Simulation summary

mBEEF predicts that a substitutional Cd impurity at the Al site (Cd_Al) (6-fold site) in Sr2CaAg2Al7 (C2/m) (substituted fraction x = 1/21) has a density of states N(E) averaged over approximately EF ± 0.4 eV of 0.383 states/eV per atom.